Calculated properties

Calculations on CH₃CH(CH₃)CHC(CH₃)CH₃ on the (101̄5) surface of ruthenium with rev-vdW-DF2 yield a shortest adsorbate-to-substrate C–Ru bond distance of 2.11 Å, a shortest adsorbate-to-substrate H–Ru bond distance of 1.87 Å, a C-H bond length of the adsorbed species of 1.20 Å and a longest intra-adsorbate C-C bond length of 1.54 Å.